Simulation summary

r2SCAN+rVV10 gives Ta2HS4 [P-6m2] a calculated energy band gap of 0.00 eV.
r2SCAN+rVV10 predicts that chalcostibite CuSbS2 [Pnma] has a calculated energy band gap of 0.98 eV. When it is measured, the band gap is 1.5 eV (direct, p-type).
rev-vdW-DF2 gives F6 Na1 Sr3 [R-3m, rhombohedral] a total magnetic moment per atom of 0.00 μB per atom.
isotropic Eliashberg theory in PBEsol predicts that Ac3Ir [P-3m1] has a T_c (isotropic Migdal–Eliashberg) of 0.9 K.
r2SCAN+rVV10 gives β-gallium(III) selenide a calculated density of 5.08 g/cm^3, an E_compound − E_competing phases of -25 meV atom⁻¹ and an atomization energy per atom of 3.53 eV/atom. In the lab, Ga2Se3 (phase not stated) shows a cohesive energy of 3.37 eV per atom (heats of formation).
r2SCAN gives Au3 Ge1 Tl1 [Amm2, orthorhombic] a volume per atom of 22.4 A^3/atom.
r2SCAN+rVV10 predicts that Na2 Pt1 Se2 [Cmc21, orthorhombic] has a calculated density of 6.01 g/cm^3, an E_compound − E_competing phases of -27 meV atom⁻¹ and an atomization energy per atom of 3.70 eV/atom.
r2SCAN predicts that Al1 Ba1 Cu2 [R-3m, rhombohedral] has a volume per atom of 23.0 A^3/atom.
r2SCAN gives titanium arsenide [P63/mmc, hexagonal] an intrinsic resistivity at 300 K of 36.6 micro-ohm cm.
r2SCAN gives Nd1 O4 Pa1 [P4/mmm, tetragonal] a calculated density of 8.91 g/cm^3 and an E_compound − E_competing phases of 28 meV atom⁻¹.
r2SCAN predicts that Ba4 Nb7 O15 [P4/mmm, tetragonal] has an α_sol (flat surface) of 62 %, a luminous transmittance in daylight (200 nm film) of 1 % and a ratio of the second-largest to the largest principal plasma energy of 1.
r2SCAN+U predicts that Mn1 Ni1 O2 [Fd-3m, cubic] has a calculated density of 6.06 g/cm^3 and an E_compound − E_competing phases of 12 meV atom⁻¹.
r2SCAN gives Au4TlPbSb2 [Pm] a calculated density of 11.51 g/cm^3, an E_compound − E_competing phases of 19 meV atom⁻¹, an atomization energy per atom of 3.03 eV/atom and a density of states at the Fermi level of 0.21 per eV per atom.
r2SCAN+rVV10 predicts that Pt1 Sn1 Zr1 [F-43m, cubic] has an E_form of -1.15 eV/atom.
r2SCAN gives SrUO4 [R-3m] a volume per atom of 13.7 A^3/atom.
r2SCAN+rVV10 gives Cd1 K1 P1 [P4/nmm, tetragonal] an E_form of -0.48 eV/atom.
r2SCAN predicts that Sr4IrPt3P4 [R3] has a phonon-limited resistivity at 300 K along the most conductive direction (r2SCAN) of 249.94 micro-ohm cm, a maximum-to-minimum directional resistivity ratio from the r²SCAN functional of 1.12, a phonon contribution to the resistivity at 77 K (Ziman formula, r2SCAN meta-GGA) of 37.94 micro-ohm cm, a temperature coefficient of resistivity (TCR) due to electron-phonon scattering at 300 K, calculated with r2SCAN of 0.373 % per K, a Drude relaxation time at 300 K (r2SCAN) of 4.5 fs and a Drude plasma frequency calculated with r2SCAN of 2.05 eV.
r2SCAN gives H2 Si4 Th3 [P-62m, hexagonal] a calculated density of 7.59 g/cm^3, an E_compound − E_competing phases of -13 meV atom⁻¹, an atomization energy per atom of 5.26 eV/atom and a density of states at the Fermi level of 0.04 per eV per atom.
HSE06+D3 predicts that Cu3 I7 Sn4 Te2 [P3m1, trigonal] has a total magnetic moment per atom of 0.00 μB per atom.
r2SCAN gives Er1 O3 Sc1 [P63cm, hexagonal] a bulk elastic modulus of 169 GPa.
r2SCAN predicts that Mn1 Pd1 Si1 [P-62m, hexagonal] has a calculated energy band gap of 0.00 eV.
r2SCAN predicts that NbP3 [Pnma] has an E_form of -0.38 eV/atom.
PBEsol with the coupling to phonons predicts that Ra3BaPt2 [R3m] has a γ of 6.16 mJ/(mol K²).
isotropic Eliashberg theory in PBEsol gives In8 Ir1 Yb2 [P4/mmm, tetragonal] a T_c (isotropic Migdal–Eliashberg) of 0.0 K.
r2SCAN gives SrZnSn [P63/mmc] a total magnetic moment per atom of 0.00 μB per atom.
r2SCAN+rVV10 predicts that C2 N2 S3 Zr1 [P1, triclinic] has a minimum optical vibrational frequency of 58 cm-1, a maximum phonon frequency ω_max at Γ (with NAC) of 2160 cm-1, a total width Δω of the hyperbolic spectral ranges of 391 cm-1 and an ω_min of the polar optical modes of 58 cm-1.
r2SCAN+rVV10 predicts that Sr2CaCu2 [R-3m] has an E_form of -0.02 eV/atom.
r2SCAN, for the best-conducting or the mean polarisation gives Al1 Pt1 Si1 [Pnma, orthorhombic] an energy of the lowest-lying plasmon mode for the most conducting or the mean polarization of 19.64 eV.
r2SCAN+rVV10 predicts that Cl6 Pd1 Tl2 [Fm-3m, cubic] has a volume per atom of 25.1 A^3/atom.
r2SCAN+rVV10 gives As1 Na1 [P212121, orthorhombic] an E_form of -0.50 eV/atom. In experiments on it, the formation enthalpy is -96.2 kJ/mol (single crystal, 298.15 K).
r2SCAN+rVV10 predicts that VBr3 [R-3] has an electron density-of-states effective mass of 8.18 m₀, a m*_e along the lightest axis of 6.02 m₀, an electron effective mass in the heaviest direction of 15.75 m₀, an energy separation to the next conduction band at the CBM of 0.06 eV, a hole DOS mass of 12.31 m₀ and an effective hole mass m_h* along the direction of smallest mass of 7.58 m₀.
r2SCAN gives ytterbium(II) fluoride [P-62m, hexagonal] a calculated density of 9.15 g/cm^3, an E_compound − E_competing phases of 22 meV atom⁻¹, an atomization energy per atom of 5.26 eV/atom and a density of states at the Fermi level of 0.26 per eV per atom. Experimentally, YbF2 (cubic, Fm-3m) has a density of 7.985 g/cm³.